Calculated properties

## NaLiAl₃SbTe₄ (space group Imm2)
r2SCAN+rVV10 results
density: 3.96 g cm⁻³
decomposition energy (negative if stable): 37 meV/atom
E_coh: 3.35 eV per atom

## SiP₂O₇ (space group P6₃/m), ISPIN = 1
DFT-r2SCAN results
formation energy: -2.50 eV per atom

## Be3Al2P4 (space group I-42m)
DFT-r2SCAN results
shear modulus μ: 61 GPa
E-modulus: 150 GPa

## NdCuO₃ (space group R3̄c), (101̄4) face
r2SCAN+U results
γ_surf: 1.23 J m⁻²

## zinc-blende BAs
r2SCAN+rVV10 results
net magnetization: 0.00 μ_B/atom

## CuMn₁₄S₁₄I (space group I4̄)
DFT-HSE06 results
formation energy: -1.12 eV per atom

## CuZnBeAlTe₄ (space group I4̄)
r2SCAN+rVV10 results
density: 5.38 g cm⁻³
decomposition energy (negative if stable): 6 meV/atom
E_coh: 3.37 eV per atom

## YSc3O6 (space group P21/m)
DFT-r2SCAN results
high-frequency dielectric constant: 4.51
min ω_opt(Γ): 93 cm-1
maximum zone-center phonon frequency with LO-TO splitting: 718 cm-1